DFT results

Task: estimate the r²SCAN result for tetragonal Ti5Ni4Al [P4/mmm].
Answer: density ρ 5.965 g/cm3, average nearest-neighbor distance 2.592 angstrom, unit-cell parameter a 2.921 angstrom, lattice constant c 16.35 angstrom and mean distance between the nickel site and the 8 closest atoms 2.587 angstrom

Q: What does MEAM (force field) give for Si13C [Imm2]?
A: The Debye temperature derived from elastic moduli is 650.3 K.

Task: estimate the HSE06 result for tetragonal W2SO5 [P4mm].
Answer: calculated direct band gap 1.805 eV

Task: estimate the GLLB-SC result for monoclinic POF [P21] (+2.4% [001] uniaxial strain).
Answer: directionally averaged hole effective mass (harmonic mean) 1.475 m_0

Q: What does PBEsol give for tetragonal HfCo4Ge6 [I-42m] (+1% [110] uniaxial strain)?
A: The volume per atom is 14.5 Å3/atom.

Q: What does r²SCAN give for trigonal Ga6NP5 [P3m1] (under biaxial strain of +1% in the (0001) plane)?
A: The unit-cell parameter a is 3.797 angstrom, the lattice constant c is 18.30 angstrom, the density ρ is 4.268 g/cm3, the average nearest-neighbor distance is 2.267 angstrom, the distance from gallium to the closest atom in its first coordination shell is 1.959 angstrom and the maximum first-shell bond length around gallium is 2.353 angstrom.

Task: estimate the CHGNet 0.3.0 (machine-learned potential) result for Zr3Nb3Ir2 [Pmm2] (+1.12% shear strain between [100] and [001]).
Answer: energy difference ΔE with respect to the unstrained lattice 0.248 meV per atom and shear stress τ 0.372 GPa

Task: estimate the SevenNet-0+D3(BJ) (machine-learned potential) result for hexagonal NpF3 (neptunium(III) fluoride) [P63/m].
Answer: ΔE_f -3.23 eV/atom